Computed values

VO2(R), +1.5% shear deformation between [001] and [100] / SevenNet-l3i5 (machine-learned potential) (remark: doubtful: it relaxed to a cell whose proportions differ from the given one's by over 8%) / energy relative to the unstrained cell 0.588 meV/atom / shear stress 1.220 GPa
PbSnSeTe (P4mm, #99), +3% uniaxial deformation along [001] / PBEsol (remark: doubtful) / energy relative to the unstrained cell 5.427 meV/atom
TlI-type SnS, biaxially strained by +1% in the (010) plane / PBEsol / energy relative to the unstrained cell 1.883 meV/atom / mean in-plane stress, positive in tension 1.344 GPa
CoCuAuNi2 (P4mm), +0.8% biaxial strain in the (001) plane / HSE06 (remark: doubtful) / energy relative to the unstrained cell -17.96 meV/atom / mean in-plane stress, positive in tension 0.695 GPa
Fe2Pd3Ni3 (Pm, #6), +1.5% (001) biaxial strain, out-of-plane dimension fixed / PET-OMat-S (machine-learned potential) / energy relative to the unstrained cell 6.691 meV/atom / mean in-plane stress, positive in tension 5.316 GPa
PbSiGe2 (Pmm2, #25), biaxially strained by +1.5% in the (001) plane / HSE06 / energy relative to the unstrained cell 3.841 meV/atom / mean in-plane stress, positive in tension 1.547 GPa
ordered In0.8Ga0.2As0.2Sb0.8 (Imm2, #44), +1.6% (001) biaxial strain, out-of-plane dimension fixed / PBEsol (remark: doubtful) / energy relative to the unstrained cell 4.930 meV/atom
Cu2CdSnTe4 (I-42m, #121), +2% uniaxial deformation along [110] / PBEsol / energy relative to the unstrained cell 1.903 meV/atom / uniaxial stress, positive in tension 1.065 GPa